DFT results

r²SCAN predicts that Sr2Ca2MgAg (P-1) has a ρ_calc of 2.802 g/cm3, an average nearest-neighbour interatomic distance of 3.173 Å, an a-axis length of 6.905 Å, a unit-cell parameter b of 7.793 Å, a lattice constant c of 9.761 Å and a mean bond length at the Ag site for 8-fold coordination of 3.337 Å.
PBEsol predicts that SnGe5Se3TeS2 (Cm) has a ρ_calc of 5.607 g/cm3, an average nearest-neighbour interatomic distance of 2.621 Å, an a-axis length of 13.49 Å, a unit-cell parameter b of 3.958 Å, a lattice constant c of 11.39 Å and a lattice angle β of the conventional cell of 117.6 °.